Computed values

With DFT-r2SCAN, we obtain for interstitial O at the coincidence interface of RuAl(110) with O-terminated α-quartz SiO2(0001) (one solute atom per 1.26 nm², matched at 10:6 surface cells, rotated by 0°, SiO2 strained by 1.1% and -1%) (remark: not checked against measurements; an idealized interface, with no sites tried inside the SiO2; the partner has distorted; may not be fully relaxed; the host has moments that may be an artifact; the interface was relaxed in a higher electronic state) a segregation energy at the most stable site, relative to an interstitial site in bulk RuAl (negative = favourable) of -3.16 eV.